Task: estimate the DFT (r2SCAN) result for bct Sn (I4/mmm).
Answer: bulk modulus B_0 51 GPa
Measurements on it find a bulk modulus of 56.65 GPa (body-centered tetragonal, high-pressure phase, extrapolated to zero pressure, diamond anvil XRD).